Compound & Symmetry & Case & Functional & Calculated band gap [eV] \\
\hline
YScAl2N4 & R-3m & - & PBEsol & 0.5 \\
Al2CO & P-6m2 & - & LDA & 1.9 \\
GeSb2S4 & I-4m2 & on the lattice of GeSb2Se4 & PBEsol & 0.0 \\
AlTaO4 (aluminium tantalate) & Cmc21 & +3% strain along [001], no Poisson relaxation & LDA & 3.4 \\
tantalum titanium vanadium silicide TaTi2VSi4 & Pmmm & -3.6% biaxial strain parallel to (001) & PBE & 0.0 \\
Sn6SSe3Te2 & C2/m & +1.2% biaxial strain in the (001) plane & r2SCAN & 0.0 \\
Pb2ZrTiO6 & Pmm2 & +1% uniaxial strain along [001] & LDA & 2.2 \\
InGa4AlAs6 & P3m1 & -0.5% uniaxial strain along [0001] & HSE06@PBE & 1.0 \\